Calculated properties

At the DFT-HSE06 level, B3PAsSb (space group Imm2) shows a computed band gap of 1.22 eV.
According to DFT-r2SCAN, InGaAl2N4 (space group Amm2, no. 38) (-0.5% biaxial strain in the (001) plane) has a longest distance from In to its first shell of neighbours of 2.112 Å and a strain normal to the (001) plane of 0.564 %.
At the DFT-PBEsol level, In3GaS2Te4 (space group P1, no. 1) shows a hole mass (harmonic mean over directions) of 0.310 m_e, a shear modulus (Hill average) of 12.90 GPa, a Young's modulus (Hill average) of 32.18 GPa, a highest zone-centre vibration of the computed cell of 354.4 cm⁻¹, an energy of mixing from Ga2STe2 and In2STe2 in the Cc structure of 2.354 meV/atom and a Poisson's ratio (Hill average) of 0.247.
According to DFT (LDA), LaHS2 (space group P21/m, no. 11) has a computed smallest direct gap of 2.385 eV.
At the DFT-HSE06 level, Pb6CdSe7 (space group I4/mmm, no. 139) (+1% biaxial strain in the (110) plane, other dimensions held) shows a computed band gap of 1.02 eV.
According to DFT-r2SCAN, Mo6RuAlC4 (space group P-6m2) (on the lattice of Ti6RuAlC4) has a mean distance to the nearest neighbour of 2.217 Å and a mean distance from the Mo site to its first shell of neighbours of 2.140 Å.
At the PET-OMAD-S (machine-learned potential) level, NbAu2 (space group I4/mmm) shows a lowest optical phonon at the zone centre (negative if imaginary) of 134.2 cm⁻¹.
According to r2SCAN+D3(BJ), ZrSn2S5Se (space group P3m1, no. 156) has a hole mass (harmonic mean over directions) of 0.340 m_e.